HSE06 hybrid DFT gives Sr2MgV2O8 [R-3m, No. 166] (remark: doubtful: the cell and its end members may not have kept one structure) an energy of mixing from Sr3V2O8 and Mg3V2O8 in the R-3m structure of 101 meV/atom.